With r2SCAN+U, we obtain for LaFeTeO₆ in P3̄1c an average iron spin moment with its induced spin polarisation included of 5 μ_B.

Calculations on CdVF₆ in P1̄ with r2SCAN+U yield an average vanadium spin moment with its induced spin polarisation included of 1 μ_B.

With r2SCAN, we obtain for CsCr₂TiO₈ in C2/m an average chromium spin moment with its induced spin polarisation included of 0.50 μ_B.

With r2SCAN+rVV10, we obtain for MnSb₄SeS₆ in C2/m an average manganese spin moment with its induced spin polarisation included of 5 μ_B.

With r2SCAN+U, we obtain for Na2Fe(CO3)(PO4) in P21/m an average iron spin moment with its induced spin polarisation included of 5 μ_B.

Calculations on Y₂Fe₂CP₂ in C2/m with r2SCAN (remark: With all its spins parallel, the crystal lies 76 meV per spin above this order in r2SCAN, which is far less than in the model. So its spins don't follow the model, and none of these values can be relied on) yield an average iron spin moment with its induced spin polarisation included of 1.74 μ_B.

Calculations on CaMnN₂ in Pnma with r2SCAN yield an average manganese spin moment with its induced spin polarisation included of 1.99 μ_B.

Calculations on NbNiZn₂ in I4/mmm with r2SCAN yield an average nickel spin moment with its induced spin polarisation included of 0.66 μ_B.